Calculated properties

tetragonal barium peroxide; r2SCAN+rVV10; magnetic moment 0.00 μ_B/atom